The neutral vanadium vacancy in V4GeS8 (I-4m2, #119) (26-atom supercell, referenced to the pure elements) was studied in PBE, where its E_form equals 2.9 eV.

Within PET-MAD-S 1.6 (machine-learned potential), TiTaGe2Si2 (C2, #5) is found to have a formation energy per atom of -0.4 eV per atom.

The neutral P vacancy in cubic InP (F-43m, #216) (32-atom host supercell, In-rich regime) was studied in rVV10 (remark: doubtful: it includes the strain energy of another functional's geometry), where its E_form equals 1.7 eV.

Within PBE+D3(BJ), N-site C (site 2 of 2) in beta-Si3N4 (1 out of 16) is found to have a total spin moment m_s of the cell of 1 Bohr magnetons and a largest on-site spin moment of 0.230 Bohr magnetons.

Within PBE, a neutral Zn vacancy in Zn4S3O (P-43m) (32-atom cell, from the pure elements) is found to have an E_form of 3.7 eV.

Within PBEsol, Al substituting for Sn in SnSiGe2 (R3m) (1 in 7) is found to have a cell parameter a of 4.080 angstrom, a unit-cell parameter c of 20.33 angstrom, an average nearest-neighbor distance at the 4-coordinate dopant site of 2.457 angstrom and a change in average atomic volume of -1.611 %.

the Ni2Ge(11-20) surface (P63/mmc, #194) (7.9 Å thick film) was studied in PBE, where its density of electronic states g(E) within roughly 0.2 eV on either side of the Fermi level equals 0.673 states/eV per atom.

A sheet of MoReS4 (C2/m) (2 layers) was studied in rev-vdW-DF2, where its WF equals 4.6 eV.